First-principles data

[r²SCAN+U shifted to the HSE06 gap] orthorhombic LiCd₂CrF₈ (space group #65): zero-frequency electronic refractive index = 1.52, ε∞ = 2.30, optical constant n at 589 nm = 1.53, long-wavelength refractive-index anisotropy = 0.031, birefringence at a wavelength of 589 nm = 0.032, reciprocal dispersive power = 67
[r²SCAN+rVV10] monoclinic Rb₂Na₂GeS₄ (space group #15): principal EFG component Vzz at the Ge site = -1.93 ×10²¹ V/m², asymmetry parameter η of the Ge EFG tensor = 0.63, absolute value of eQV_zz/h at the germanium nucleus = 9.14 MHz, Ge NQR frequency ν_NQR (highest line) = 1.47 MHz